Simulation summary

PdNiSi<sub>2</sub> in P2<sub>1</sub>/m, No. 11, +2% biaxial strain in the (001) plane by PBE -> longest center-to-vertex distance in the Pd coordination polyhedron 2.864 Å, out-of-plane strain normal to (001) -2.040 %
SiC in P63/mmc by PET-OMat-S (machine-learned potential) -> relative total energy (Cm phase taken as zero) 37.55 meV per atom
CdZn2Te3 in P3m1, -2% uniaxial strain along [1-100] by LDA -> average volume per atom 29 Å3/atom
Li2SrGeS4 in I-42m, +0.8% biaxial strain in the (001) plane by LDA -> calculated bandgap energy 1.9 eV [experiment: unstrained Li2SrGeS4 (tetragonal, I-42m): band gap = 3.75 eV]
KNbSe<sub>3</sub> in R3m, No. 160 by r²SCAN -> orientationally averaged effective hole mass (harmonic average) 0.517 mₑ
CaMgZn<sub>4</sub>As<sub>4</sub> in P2/m, No. 10 by HSE06 -> calculated lowest direct bandgap 0.916 eV
Ta<sub>3</sub>GeSi<sub>5</sub> in Cm, No. 8, on the lattice of W3GeSi5 by AM05 -> near-Fermi-level density of states (DOS, window half-width ≈ 0.2 eV) 0.264 states/eV per atom
Al<sub>2</sub>B<sub>2</sub>N<sub>3</sub>As in Pmm2, No. 25, at 4 GPa by rVV10 -> calculated lowest direct bandgap 0.686 eV
YAlN<sub>2</sub> in P3m1, No. 156 by HSE06@PBE -> calculated lowest direct bandgap 3.471 eV
Zr5Al2C3 in R-3m by PBEsol -> near-Fermi-level density of states (DOS, window half-width ≈ 0.2 eV) 0.311 states/eV per atom
VWSi<sub>2</sub> in Pmmm, No. 47 by PBEsol -> calculated bandgap energy 0.0 eV
rock-salt SrTe, -1% uniaxial strain along [111] by PBE -> elastic strain energy 0.475 meV per atom, uniaxial stress (+ tensile, − compressive) -0.378 GPa
LaZrBr<sub>2</sub> in R3m, No. 160, +1% biaxial strain in the (0001) plane, other dimensions held by PBE+D3(BJ) -> mean Fermi velocity ⟨v<sub>F</sub>⟩ 0.970 10⁵ m/s, elastic strain energy 1.437 meV per atom, mean in-plane normal stress in the tension-positive convention 0.774 GPa
Si<sub>2</sub>SnGe in P-4m2, No. 115 by LDA -> calculated bandgap energy 0.2 eV
ScLaBiFeO<sub>6</sub> in R3, No. 146, +1.6% biaxial strain in the (0001) plane by PBEsol -> magnetization M 0.5 μB per atom
Ag<sub>2</sub>Ge<sub>2</sub>O<sub>3</sub> in R-3m, No. 166, at 3 GPa by PET-OMAD-S (machine-learned potential) (remark: without LO-TO splitting) -> highest Γ-point phonon frequency 688 cm-1